Computed values

Q: What does vdW-DF-C09 give for Hf substituting for La in LaPtAs (P-6m2) (1 in 12) (remark: doubtful: it includes the strain energy of another functional's geometry)?
A: The substitution energy is 1.81 eV.

Q: What does r²SCAN give for V substituting for W (next to 5 S and 1 Te) in a sheet of W2S3Te (1 in 12)?
A: The net spin moment of the cell is 1 μB and the largest spin moment on one atom is 0.654 μB.

Q: What does r²SCAN give for a free-standing 2D crystal of monoclinic HfTiSe3Te (Pm) (1L)?
A: The calculated band gap is 0.00 eV.

Task: estimate the r²SCAN result for a neutral Sr interstitial in SrMgAg5 (I-4m2) (28-atom cell, from the pure elements).
Answer: formation energy 3.89 eV

Task: estimate the r²SCAN result for the orthorhombic Mn2HfWO8 (010) surface (Cmmm) (7.0 Å thick layer) (remark: not the ground state).
Answer: ionization potential 6.70 eV

Task: estimate the r²SCAN result for a N substitutional on O in antiperovskite Ba3SnO (1 in every 8 substituted) (remark: doubtful).
Answer: substitution energy 4.06 eV

Q: What does optB86b-vdW give for a neutral B interstitial in ScAl2B3N6 (Cm) (36-atom cell, from the pure elements) (remark: doubtful: it includes the strain energy of another functional's geometry)?
A: The formation energy is 0.76 eV.

Task: estimate the GGA-PBEsol result for hexagonal BaCuSn (P-6m2).
Answer: lattice constant a 4.447 Å and lattice constant c 5.068 Å

Q: What does optB88-vdW give for the (100) surface of Pd4Au2Cu5 (C2/m) (6.4 Å film) (remark: doubtful)?
A: The density of states within about 0.2 eV of the Fermi level is 0.443 states/eV per atom.

Task: estimate the GGA-PBEsol result for the tetragonal Mn3Au4 (110) surface (I4/mmm) (9.3 Å thick layer) (remark: not the ground state).
Answer: surface energy 1.19 J/m2

Task: estimate the r²SCAN result for a film, in (10-10) orientation, of Ti3Ni3GeSi2 (thickness ≈ 10 Å, indices referred to the ordered cell, Pb substituted for the outermost Si).
Answer: density of states within about 0.2 eV of the Fermi level 0.768 states/eV per atom

Task: estimate the HSE result for a Sn substitutional on Si in tetragonal Co2CuSi2 (P4/mbm) (1 in every 12 substituted).
Answer: density of states within about 0.4 eV of the Fermi level 0.220 states/eV per atom

Q: What does HSE give for a neutral Pd vacancy (next to 1 Au, 8 Pd and 3 Sn) in Pd8AuSn2 (Immm) (33-atom cell, from the pure elements) (remark: doubtful: it includes the strain energy of another functional's geometry)?
A: The formation energy is 1.28 eV.

Task: estimate the r²SCAN result for V5Mo2 (C2/m).
Answer: lattice constant a 9.116 Å, lattice constant b 4.197 Å, lattice constant c 5.130 Å, density 7.631 g/cm³, mean distance to the nearest neighbour 2.563 Å and β of the conventional cell 97.93 °

Q: What does GGA-PBEsol give for the monoclinic Hf2Nb3TiC6 (110) surface (C2/m) (9.0 Å thick layer)?
A: The density of states within about 0.2 eV of the Fermi level is 0.276 states/eV per atom.

Task: estimate the r²SCAN result for orthorhombic Nb3FeNi (Fmmm).
Answer: density 8.375 g/cm³, mean distance to the nearest neighbour 2.448 Å, lattice constant a 5.209 Å, lattice constant b 8.588 Å, lattice constant c 13.94 Å and mean distance from Ni to its nearest neighbour 2.205 Å

Q: What does MACE-MPA-0 (machine-learned potential) give for orthorhombic LaYPd2In4 (Amm2)?
A: The bulk modulus is 75 GPa.

Q: What does mBEEF give for the (11-20) surface of In3Al2P4Sb (R3m) (8.3 Å film)?
A: The ionization potential is 5.54 eV.

Task: estimate the MACE-MPA-0+D3(BJ) (machine-learned potential) result for the monoclinic BaPdO3 (100) surface (C2/m) (4.9 Å thick layer).
Answer: surface energy 0.69 J/m2

Task: estimate the HSE result for the hexagonal CsNiBr3 (11-20) surface (P63/mmc) (11.1 Å thick layer).
Answer: calculated band gap 2.97 eV

Q: What does r²SCAN give for a neutral Si vacancy (site 1 of 3) in TiSi3O8 (Pmmm) (36-atom cell)?
A: The net spin moment of the cell is 3.959 μB and the largest spin moment on one atom is 0.476 μB.

Task: estimate the MACE-MPA-0 (machine-learned potential) result for orthorhombic La2TaN3O (Immm).
Answer: volume 15.0 Å³/atom

Task: estimate the r²SCAN result for the cubic TiNbVSn (110) surface (F-43m) (9.1 Å thick layer) (remark: doubtful).
Answer: density of states within about 0.2 eV of the Fermi level 0.577 states/eV per atom, spin polarisation near the Fermi level -0.92 % and largest spin moment on one atom 2.412 μB

Q: What does r²SCAN give for a Bi substitutional on P (site 4 of 8) in monoclinic Ta3Nb5P8 (Cm) (1 in every 16 substituted)?
A: The density of states within about 0.4 eV of the Fermi level is 0.217 states/eV per atom.